Task: estimate the ωB97M-V//r2SCAN+rVV10 result for the reaction O-HfBr3* + H2S → O-HfBr2(SH)* + HBr (co-reactant's ligand exchange; following O-H* + HfBr4 → O-HfBr3* + HBr; the grafted Hf is bonded to one O and one OH of the surface) on α-cristobalite SiO2(101) with 4.9 single silanols per nm² (1.63 nm² cell) (remark: r2SCAN+rVV10 missed its lab check on barriers).
Answer: activation barrier (from the adsorbed state) 1.22 eV, transition-state energy (relative to the separated reactants) 0.71 eV, reverse barrier (from the adsorbed products) 0.26 eV and overall barrier (largest rise from any state to a later one, desorption included) 1.22 eV

Q: What does RPBE//rev-vdW-DF2 give for Sc(Me-amd) adsorbed on Sc/Si-terminated ScSi(010) (axes c < a < b) (Me-amd: N,N'-dimethylacetamidinate) (remark: the same calculation in rev-vdW-DF2 missed its lab check; the program warned about an electronic state)?
A: The formation energy (against Sc(s), CH4(g), NH3(g) and H2(g)) is 4.39 eV.